Calculated properties

gaseous InH3(PH3), name: trihydrido(phosphine)indium by G0W0@ωB97X-D3(BJ)//ωB97X-D3(BJ) => electron binding energy of occupied level 1, numbered downward from the highest with degenerate levels taken together 10.0 eV
gaseous WO2Br2, name: dibromodioxotungsten by G0W0@ωB97X-D3(BJ)//ωB97X-D3(BJ) (remark: not checked against measurements) => electron binding energy of occupied level 1, numbered downward from the highest with degenerate levels taken together 11.5 eV, electron binding energy of occupied level 2, numbered downward from the highest with degenerate levels taken together 11.6 eV, electron binding energy of occupied level 3, numbered downward from the highest with degenerate levels taken together 11.7 eV, electron binding energy of occupied level 4, numbered downward from the highest with degenerate levels taken together 12.2 eV, electron binding energy of occupied level 5, numbered downward from the highest with degenerate levels taken together 12.2 eV, electron binding energy of occupied level 6, numbered downward from the highest with degenerate levels taken together 12.7 eV
gaseous SiClBr2I, name: dibromochloroiodosilane by G0W0@ωB97X-D3(BJ)//ωB97X-D3(BJ) => electron binding energy of occupied level 1, numbered downward from the highest with degenerate levels taken together 10.3 eV, electron binding energy of occupied level 2, numbered downward from the highest with degenerate levels taken together 11.1 eV, electron binding energy of occupied level 3, numbered downward from the highest with degenerate levels taken together 11.4 eV, electron binding energy of occupied level 4, numbered downward from the highest with degenerate levels taken together 11.7 eV, electron binding energy of occupied level 5, numbered downward from the highest with degenerate levels taken together 12.5 eV, electron binding energy of occupied level 6, numbered downward from the highest with degenerate levels taken together 13.9 eV
gaseous ZnEt2(thf), name: diethyl(tetrahydrofuran)zinc by G0W0@ωB97X-D3(BJ)//ωB97X-D3(BJ) => electron binding energy of occupied level 1, numbered downward from the highest with degenerate levels taken together 8.2 eV
gaseous TiHCl2, name: dichlorohydridotitanium by G0W0@ωB97X-D3(BJ)//ωB97X-D3(BJ) (remark: not checked against measurements) => electron binding energy of occupied level 1, numbered downward from the highest with degenerate levels taken together 9.5 eV, electron binding energy of occupied level 2, numbered downward from the highest with degenerate levels taken together 11.5 eV, electron binding energy of occupied level 3, numbered downward from the highest with degenerate levels taken together 11.5 eV, electron binding energy of occupied level 4, numbered downward from the highest with degenerate levels taken together 12.3 eV, electron binding energy of occupied level 5, numbered downward from the highest with degenerate levels taken together 12.5 eV, electron binding energy of occupied level 6, numbered downward from the highest with degenerate levels taken together 12.6 eV
gaseous Hf(NH2)2, name: diamidohafnium by G0W0@ωB97X-D3(BJ)//ωB97X-D3(BJ) (remark: not checked against measurements; the spin-orbit correction may lower a closed shell slightly too much) => electron binding energy of occupied level 1, numbered downward from the highest with degenerate levels taken together 6.4 eV, electron binding energy of occupied level 2, numbered downward from the highest with degenerate levels taken together 9.8 eV, electron binding energy of occupied level 3, numbered downward from the highest with degenerate levels taken together 10.2 eV, electron binding energy of occupied level 4, numbered downward from the highest with degenerate levels taken together 12.7 eV, electron binding energy of occupied level 5, numbered downward from the highest with degenerate levels taken together 13.7 eV, electron binding energy of occupied level 6, numbered downward from the highest with degenerate levels taken together 16.3 eV
gaseous S(OiPr)2, name: diisopropoxosulfur by G0W0@ωB97X-D3(BJ)//ωB97X-D3(BJ) => electron binding energy of occupied level 1, numbered downward from the highest with degenerate levels taken together 8.5 eV, electron binding energy of occupied level 2, numbered downward from the highest with degenerate levels taken together 10.7 eV, electron binding energy of occupied level 3, numbered downward from the highest with degenerate levels taken together 10.8 eV, electron binding energy of occupied level 4, numbered downward from the highest with degenerate levels taken together 12.1 eV, electron binding energy of occupied level 5, numbered downward from the highest with degenerate levels taken together 12.1 eV, electron binding energy of occupied level 6, numbered downward from the highest with degenerate levels taken together 12.9 eV
gaseous SiI(NMe2)2, name: bis(dimethylamido)iodosilicon by G0W0@ωB97X-D3(BJ)//ωB97X-D3(BJ) (remark: not checked against measurements) => electron binding energy of occupied level 1, numbered downward from the highest with degenerate levels taken together 7.3 eV, electron binding energy of occupied level 2, numbered downward from the highest with degenerate levels taken together 8.7 eV, electron binding energy of occupied level 3, numbered downward from the highest with degenerate levels taken together 8.9 eV, electron binding energy of occupied level 4, numbered downward from the highest with degenerate levels taken together 9.3 eV, electron binding energy of occupied level 5, numbered downward from the highest with degenerate levels taken together 9.5 eV, electron binding energy of occupied level 6, numbered downward from the highest with degenerate levels taken together 9.9 eV
gaseous SiH(NMe2)2, name: bis(dimethylamido)hydridosilicon by G0W0@ωB97X-D3(BJ)//ωB97X-D3(BJ) (remark: not checked against measurements) => electron binding energy of occupied level 1, numbered downward from the highest with degenerate levels taken together 7.0 eV, electron binding energy of occupied level 2, numbered downward from the highest with degenerate levels taken together 8.5 eV, electron binding energy of occupied level 3, numbered downward from the highest with degenerate levels taken together 8.7 eV, electron binding energy of occupied level 4, numbered downward from the highest with degenerate levels taken together 9.0 eV, electron binding energy of occupied level 5, numbered downward from the highest with degenerate levels taken together 9.7 eV, electron binding energy of occupied level 6, numbered downward from the highest with degenerate levels taken together 12.0 eV
gaseous InH2(SMe), name: dihydrido(methanethiolato)indium by G0W0@ωB97X-D3(BJ)//ωB97X-D3(BJ) => electron binding energy of occupied level 1, numbered downward from the highest with degenerate levels taken together 9.1 eV
gaseous Ga(OiPr), name: isopropoxogallium by G0W0@ωB97X-D3(BJ)//ωB97X-D3(BJ) => electron binding energy of occupied level 1, numbered downward from the highest with degenerate levels taken together 9.2 eV
gaseous LaCl2(NEtMe), name: dichloro(ethylmethylamido)lanthanum by G0W0@ωB97X-D3(BJ)//ωB97X-D3(BJ) (remark: not checked against measurements) => electron binding energy of occupied level 1, numbered downward from the highest with degenerate levels taken together 8.6 eV, electron binding energy of occupied level 2, numbered downward from the highest with degenerate levels taken together 10.4 eV, electron binding energy of occupied level 3, numbered downward from the highest with degenerate levels taken together 10.9 eV, electron binding energy of occupied level 4, numbered downward from the highest with degenerate levels taken together 11.1 eV, electron binding energy of occupied level 5, numbered downward from the highest with degenerate levels taken together 11.2 eV, electron binding energy of occupied level 6, numbered downward from the highest with degenerate levels taken together 11.3 eV
gaseous Y(MeCp)2, name: bis(methylcyclopentadienyl)yttrium by G0W0@ωB97X-D3(BJ)//ωB97X-D3(BJ) (remark: not checked against measurements) => electron binding energy of occupied level 1, numbered downward from the highest with degenerate levels taken together 4.8 eV, electron binding energy of occupied level 2, numbered downward from the highest with degenerate levels taken together 8.3 eV, electron binding energy of occupied level 3, numbered downward from the highest with degenerate levels taken together 8.5 eV, electron binding energy of occupied level 4, numbered downward from the highest with degenerate levels taken together 8.8 eV, electron binding energy of occupied level 5, numbered downward from the highest with degenerate levels taken together 12.3 eV, electron binding energy of occupied level 6, numbered downward from the highest with degenerate levels taken together 12.4 eV
gaseous SiF2(NHtBu), name: (tert-butylamido)difluorosilicon by G0W0@ωB97X-D3(BJ)//ωB97X-D3(BJ) (remark: not checked against measurements) => electron binding energy of occupied level 1, numbered downward from the highest with degenerate levels taken together 8.6 eV, electron binding energy of occupied level 2, numbered downward from the highest with degenerate levels taken together 9.9 eV, electron binding energy of occupied level 3, numbered downward from the highest with degenerate levels taken together 10.5 eV, electron binding energy of occupied level 4, numbered downward from the highest with degenerate levels taken together 12.2 eV, electron binding energy of occupied level 5, numbered downward from the highest with degenerate levels taken together 12.6 eV, electron binding energy of occupied level 6, numbered downward from the highest with degenerate levels taken together 13.3 eV
gaseous TaCl3(OiPr)2, name: trichlorodiisopropoxotantalum by G0W0@ωB97X-D3(BJ)//ωB97X-D3(BJ) (remark: not checked against measurements) => electron binding energy of occupied level 1, numbered downward from the highest with degenerate levels taken together 10.5 eV, electron binding energy of occupied level 2, numbered downward from the highest with degenerate levels taken together 10.9 eV, electron binding energy of occupied level 3, numbered downward from the highest with degenerate levels taken together 11.0 eV, electron binding energy of occupied level 4, numbered downward from the highest with degenerate levels taken together 11.1 eV, electron binding energy of occupied level 5, numbered downward from the highest with degenerate levels taken together 11.3 eV, electron binding energy of occupied level 6, numbered downward from the highest with degenerate levels taken together 11.8 eV
gaseous TePhCl, name: chloro(phenyl)tellurium by G0W0@ωB97X-D3(BJ)//ωB97X-D3(BJ) => electron binding energy of occupied level 1, numbered downward from the highest with degenerate levels taken together 8.2 eV
gaseous Zr(NMe2)4, name: tetrakis(dimethylamido)zirconium (TDMAZ) by G0W0@ωB97X-D3(BJ)//ωB97X-D3(BJ) (remark: not checked against measurements) => electron binding energy of occupied level 1, numbered downward from the highest with degenerate levels taken together 7.7 eV, electron binding energy of occupied level 2, numbered downward from the highest with degenerate levels taken together 8.3 eV, electron binding energy of occupied level 3, numbered downward from the highest with degenerate levels taken together 10.7 eV, electron binding energy of occupied level 4, numbered downward from the highest with degenerate levels taken together 11.0 eV, electron binding energy of occupied level 5, numbered downward from the highest with degenerate levels taken together 12.8 eV, electron binding energy of occupied level 6, numbered downward from the highest with degenerate levels taken together 13.6 eV
gaseous GeMe3(O2CH), name: (formato)trimethylgermane by G0W0@ωB97X-D3(BJ)//ωB97X-D3(BJ) => electron binding energy of occupied level 1, numbered downward from the highest with degenerate levels taken together 10.7 eV, electron binding energy of occupied level 2, numbered downward from the highest with degenerate levels taken together 10.8 eV, electron binding energy of occupied level 3, numbered downward from the highest with degenerate levels taken together 11.0 eV, electron binding energy of occupied level 4, numbered downward from the highest with degenerate levels taken together 11.8 eV, electron binding energy of occupied level 5, numbered downward from the highest with degenerate levels taken together 12.2 eV, electron binding energy of occupied level 6, numbered downward from the highest with degenerate levels taken together 14.1 eV
gaseous ZrF4(C2H4), name: (ethylene)tetrafluorozirconium by G0W0@ωB97X-D3(BJ)//ωB97X-D3(BJ) (remark: not checked against measurements) => electron binding energy of occupied level 1, numbered downward from the highest with degenerate levels taken together 11.8 eV, electron binding energy of occupied level 2, numbered downward from the highest with degenerate levels taken together 14.1 eV, electron binding energy of occupied level 3, numbered downward from the highest with degenerate levels taken together 14.8 eV, electron binding energy of occupied level 4, numbered downward from the highest with degenerate levels taken together 15.6 eV, electron binding energy of occupied level 5, numbered downward from the highest with degenerate levels taken together 15.7 eV, electron binding energy of occupied level 6, numbered downward from the highest with degenerate levels taken together 16.0 eV
gaseous GaMe(NMe3), name: methyl(trimethylamine)gallium by G0W0@ωB97X-D3(BJ)//ωB97X-D3(BJ) => electron binding energy of occupied level 1, numbered downward from the highest with degenerate levels taken together 6.9 eV
gaseous (CF3)2C=CH2, name: hexafluoroisobutene by G0W0@ωB97X-D3(BJ)//ωB97X-D3(BJ) => electron binding energy of occupied level 1, numbered downward from the highest with degenerate levels taken together 12.1 eV, electron binding energy of occupied level 2, numbered downward from the highest with degenerate levels taken together 13.9 eV, electron binding energy of occupied level 3, numbered downward from the highest with degenerate levels taken together 15.2 eV, electron binding energy of occupied level 4, numbered downward from the highest with degenerate levels taken together 15.6 eV, electron binding energy of occupied level 5, numbered downward from the highest with degenerate levels taken together 15.9 eV, electron binding energy of occupied level 6, numbered downward from the highest with degenerate levels taken together 16.3 eV
gaseous MoCl4(NCMe)2, name: bis(acetonitrile)tetrachloromolybdenum by G0W0@ωB97X-D3(BJ)//ωB97X-D3(BJ) (remark: not checked against measurements) => electron binding energy of occupied level 1, numbered downward from the highest with degenerate levels taken together 8.1 eV, electron binding energy of occupied level 2, numbered downward from the highest with degenerate levels taken together 9.3 eV, electron binding energy of occupied level 3, numbered downward from the highest with degenerate levels taken together 9.8 eV, electron binding energy of occupied level 4, numbered downward from the highest with degenerate levels taken together 10.3 eV, electron binding energy of occupied level 5, numbered downward from the highest with degenerate levels taken together 10.6 eV, electron binding energy of occupied level 6, numbered downward from the highest with degenerate levels taken together 11.1 eV
gaseous Te(iPr), name: isopropyltellurium by G0W0@ωB97X-D3(BJ)//ωB97X-D3(BJ) (remark: not checked against measurements; a structure keeps a stray imaginary mode) => electron binding energy of occupied level 1, numbered downward from the highest with degenerate levels taken together 7.8 eV, electron binding energy of occupied level 2, numbered downward from the highest with degenerate levels taken together 8.2 eV, electron binding energy of occupied level 3, numbered downward from the highest with degenerate levels taken together 9.2 eV, electron binding energy of occupied level 4, numbered downward from the highest with degenerate levels taken together 10.2 eV, electron binding energy of occupied level 5, numbered downward from the highest with degenerate levels taken together 10.4 eV, electron binding energy of occupied level 6, numbered downward from the highest with degenerate levels taken together 12.7 eV
gaseous SiCl3(acac), name: (acetylacetonato)trichlorosilane by G0W0@ωB97X-D3(BJ)//ωB97X-D3(BJ) => electron binding energy of occupied level 1, numbered downward from the highest with degenerate levels taken together 10.1 eV, electron binding energy of occupied level 2, numbered downward from the highest with degenerate levels taken together 10.4 eV, electron binding energy of occupied level 3, numbered downward from the highest with degenerate levels taken together 10.4 eV, electron binding energy of occupied level 4, numbered downward from the highest with degenerate levels taken together 11.3 eV, electron binding energy of occupied level 5, numbered downward from the highest with degenerate levels taken together 11.5 eV, electron binding energy of occupied level 6, numbered downward from the highest with degenerate levels taken together 11.5 eV
gaseous iPrOH, name: isopropanol by G0W0@ωB97X-D3(BJ)//ωB97X-D3(BJ) => electron binding energy of occupied level 1, numbered downward from the highest with degenerate levels taken together 10.7 eV, electron binding energy of occupied level 2, numbered downward from the highest with degenerate levels taken together 12.0 eV, electron binding energy of occupied level 3, numbered downward from the highest with degenerate levels taken together 13.1 eV, electron binding energy of occupied level 4, numbered downward from the highest with degenerate levels taken together 13.4 eV, electron binding energy of occupied level 5, numbered downward from the highest with degenerate levels taken together 13.8 eV, electron binding energy of occupied level 6, numbered downward from the highest with degenerate levels taken together 14.1 eV
gaseous AlH(NiPr2), name: (diisopropylamido)hydridoaluminium by G0W0@ωB97X-D3(BJ)//ωB97X-D3(BJ) (remark: not checked against measurements) => electron binding energy of occupied level 1, numbered downward from the highest with degenerate levels taken together 7.6 eV, electron binding energy of occupied level 2, numbered downward from the highest with degenerate levels taken together 8.4 eV, electron binding energy of occupied level 3, numbered downward from the highest with degenerate levels taken together 10.8 eV, electron binding energy of occupied level 4, numbered downward from the highest with degenerate levels taken together 11.1 eV, electron binding energy of occupied level 5, numbered downward from the highest with degenerate levels taken together 11.6 eV, electron binding energy of occupied level 6, numbered downward from the highest with degenerate levels taken together 11.8 eV
gaseous SiH2(NiPr2), name: (diisopropylamido)dihydridosilicon by G0W0@ωB97X-D3(BJ)//ωB97X-D3(BJ) (remark: not checked against measurements) => electron binding energy of occupied level 1, numbered downward from the highest with degenerate levels taken together 7.1 eV, electron binding energy of occupied level 2, numbered downward from the highest with degenerate levels taken together 8.7 eV, electron binding energy of occupied level 3, numbered downward from the highest with degenerate levels taken together 9.6 eV, electron binding energy of occupied level 4, numbered downward from the highest with degenerate levels taken together 11.4 eV, electron binding energy of occupied level 5, numbered downward from the highest with degenerate levels taken together 11.9 eV, electron binding energy of occupied level 6, numbered downward from the highest with degenerate levels taken together 12.1 eV
gaseous Te(SH), name: (sulfanyl)tellurium by G0W0@ωB97X-D3(BJ)//ωB97X-D3(BJ) (remark: not checked against measurements) => electron binding energy of occupied level 1, numbered downward from the highest with degenerate levels taken together 8.4 eV, electron binding energy of occupied level 2, numbered downward from the highest with degenerate levels taken together 8.7 eV, electron binding energy of occupied level 3, numbered downward from the highest with degenerate levels taken together 8.8 eV, electron binding energy of occupied level 4, numbered downward from the highest with degenerate levels taken together 10.5 eV, electron binding energy of occupied level 5, numbered downward from the highest with degenerate levels taken together 11.4 eV, electron binding energy of occupied level 6, numbered downward from the highest with degenerate levels taken together 11.7 eV
gaseous AsH2(OSiMe3), name: (trimethylsiloxy)arsine by G0W0@ωB97X-D3(BJ)//ωB97X-D3(BJ) => electron binding energy of occupied level 1, numbered downward from the highest with degenerate levels taken together 9.9 eV, electron binding energy of occupied level 2, numbered downward from the highest with degenerate levels taken together 10.5 eV, electron binding energy of occupied level 3, numbered downward from the highest with degenerate levels taken together 10.7 eV, electron binding energy of occupied level 4, numbered downward from the highest with degenerate levels taken together 11.8 eV, electron binding energy of occupied level 5, numbered downward from the highest with degenerate levels taken together 12.7 eV, electron binding energy of occupied level 6, numbered downward from the highest with degenerate levels taken together 13.5 eV
gaseous [InBr3]2, name: indium tribromide dimer by G0W0@ωB97X-D3(BJ)//ωB97X-D3(BJ) => electron binding energy of occupied level 1, numbered downward from the highest with degenerate levels taken together 11.0 eV
gaseous MoH5, name: molybdenum pentahydride by G0W0@ωB97X-D3(BJ)//ωB97X-D3(BJ) (remark: not checked against measurements) => electron binding energy of occupied level 1, numbered downward from the highest with degenerate levels taken together 9.0 eV, electron binding energy of occupied level 2, numbered downward from the highest with degenerate levels taken together 10.5 eV, electron binding energy of occupied level 3, numbered downward from the highest with degenerate levels taken together 10.8 eV, electron binding energy of occupied level 4, numbered downward from the highest with degenerate levels taken together 11.6 eV, electron binding energy of occupied level 5, numbered downward from the highest with degenerate levels taken together 11.8 eV, electron binding energy of occupied level 6, numbered downward from the highest with degenerate levels taken together 12.0 eV
gaseous GaMe(OiPr), name: isopropoxo(methyl)gallium by G0W0@ωB97X-D3(BJ)//ωB97X-D3(BJ) (remark: not checked against measurements) => electron binding energy of occupied level 1, numbered downward from the highest with degenerate levels taken together 7.5 eV, electron binding energy of occupied level 2, numbered downward from the highest with degenerate levels taken together 10.0 eV, electron binding energy of occupied level 3, numbered downward from the highest with degenerate levels taken together 10.0 eV, electron binding energy of occupied level 4, numbered downward from the highest with degenerate levels taken together 10.6 eV, electron binding energy of occupied level 5, numbered downward from the highest with degenerate levels taken together 11.3 eV, electron binding energy of occupied level 6, numbered downward from the highest with degenerate levels taken together 12.0 eV